First-principles data

Within DFT-PBEsol, the band of the O-H stretch of weakly hydrogen-bonded OH bonded to Hf and Si (one mode per cell) at the reacting site after the step Si-O-H* + HfCl4 → Si-O-HfCl3* + HCl (earlier: SiCl4 binds at O-H and loses Cl as HCl, then H2O replaces the grafted group's Cl with OH, releasing HCl (three times)) on α-cristobalite SiO2(101) with 4.9 single silanols per nm² (1.6 nm² cell) (remark: the product may have lower forms) is found to have a ⟨d⟩ of the stretching bonds of 0.988 Å.